When AlGa₃NAs₃ (space group Pm, monoclinic) (-0.5% biaxial strain in the (001) plane) is calculated with PBEsol, the strain energy is 0.535 meV atom⁻¹ and the mean in-plane stress (negative in compression) is -0.884 GPa. We ran vdW-DF2 on ZrTl₂F₆ (space group P3̄m1, trigonal) (+3% biaxial strain in the (0001) plane, other dimensions held) and found that its strain energy is 7.818 meV atom⁻¹ and its mean in-plane stress (negative in compression) is 2.189 GPa. When 1T-PtS2 (space group P-3m1) (+2.25% shear strain between [1-100] and [0001]) is calculated with SevenNet-l3i5+D3(BJ) (machine-learned potential), the strain energy is 0.798 meV atom⁻¹ and the shear stress τ is 0.628 GPa. We ran Stillinger-Weber (force field) on Zn₄Hg₂S₃Se₃ (space group P3m1, trigonal) (+2% uniaxial strain along [0001]) and found that its strain energy is 2.427 meV atom⁻¹ and its longitudinal stress in uniaxial tension (+) or compression (−) is 1.692 GPa. We ran LDA on 4H-SnS₂ (+4.5% biaxial strain in the (0001) plane) and found that its strain energy is 35.72 meV atom⁻¹ and its mean in-plane stress (negative in compression) is 5.468 GPa. We ran rigid-ion Morse (force field) on rocksalt MgO (+2% uniaxial strain along [001], other dimensions held) and found that its strain energy is 3.211 meV atom⁻¹ and its longitudinal stress in uniaxial tension (+) or compression (−) is 5.165 GPa. When WMo2S5Te (space group P3m1) (+1% biaxial strain in the (0001) plane) is calculated with GFN1-xTB (tight binding) (remark: doubtful: it relaxed to a cell whose proportions differ from the given one's by over 8%), the strain energy is 2.161 meV atom⁻¹ and the mean in-plane stress (negative in compression) is 1.963 GPa. We ran r2SCAN+D3(BJ)-ATM on Cu2InGaSe4 (space group I-4) (+2% uniaxial strain along [110], other dimensions held) and found that its strain energy is 3.084 meV atom⁻¹ and its longitudinal stress in uniaxial tension (+) or compression (−) is 2.126 GPa. We ran PBEsol on ordered AlP₀.₅As₀.₅ (space group P3m1, trigonal) (+3% uniaxial strain along [0001], other dimensions held) and found that its strain energy is 9.299 meV atom⁻¹ and its longitudinal stress in uniaxial tension (+) or compression (−) is 4.545 GPa. When HgZn7S6Te2 (space group P3m1) (+2% biaxial strain in the (0001) plane) is calculated with PBEsol, the strain energy is 6.532 meV atom⁻¹ and the mean in-plane stress (negative in compression) is 2.332 GPa. When NaRuF6 (space group R-3) (+1% biaxial strain in the (0001) plane, other dimensions held) is calculated with PET-OMat-S (machine-learned potential) (remark: doubtful: it relaxed to a cell whose proportions differ from the given one's by over 8%), the strain energy is 0.069 meV atom⁻¹ and the mean in-plane stress (negative in compression) is 0.131 GPa. When MgGeP₂ (space group I4̄2d, tetragonal) (+0.8% uniaxial strain along [001]) is calculated with r2SCAN+D3(BJ), the strain energy is 0.190 meV atom⁻¹ and the longitudinal stress in uniaxial tension (+) or compression (−) is 0.355 GPa. We ran EAM (force field) on TiTa4 (space group R-3m) (-3.6% biaxial strain in the (0001) plane, other dimensions held) and found that its strain energy is 63.09 meV atom⁻¹ and its mean in-plane stress (negative in compression) is -17.14 GPa. When TiHfMg₂N₄ (space group P2/m, monoclinic) (+1.5% uniaxial strain along [001]) is calculated with r²SCAN, the strain energy is 3.131 meV atom⁻¹ and the longitudinal stress in uniaxial tension (+) or compression (−) is 6.512 GPa. When Ge₂Sn₄Se₅Te (space group P3m1, trigonal) (-1.5% biaxial strain in the (11-20) plane, other dimensions held) is calculated with PBEsol, the strain energy is 4.157 meV atom⁻¹ and the mean in-plane stress (negative in compression) is -1.854 GPa. We ran LDA on SnCs₂Cl₂I₂ (space group I4/mmm, tetragonal) (-0.8% biaxial strain in the (100) plane) and found that its strain energy is 0.731 meV atom⁻¹ and its mean in-plane stress (negative in compression) is -0.388 GPa.